Calculations on conversion of the ring species cyclo[CH2CH2CH2CH2CH2CH2CH2CH2]* to cyclo[CH2CH2CH2CH2CH2CH2CH2CH]* with release of H* onto Ru(0001) with optB88-vdW//rev-vdW-DF2 (remark: the same calculation in rev-vdW-DF2 missed its lab check) yield a forward activation barrier from the adsorbed reactant of 0.84 eV and an E_TS relative to the gas-phase reactant of -0.12 eV.

Calculations on the reaction IrI* → Ir* + I* on Ir(111) with rev-vdW-DF2 (remark: this method missed its lab check) yield a forward activation barrier from the adsorbed reactant of 0.41 eV.

Calculations on the reaction Mo(N(CH3)2)* → Mo(CH3NCH2)* + H* on Mo(110) with RPBE//rev-vdW-DF2 yield a forward activation barrier from the adsorbed reactant of 0.87 eV.

Calculations on the reaction CH3NH* → CH3N* + H* on Rh(111) with rev-vdW-DF2 (remark: this method missed its lab check) yield a forward activation barrier from the adsorbed reactant of 0.82 eV.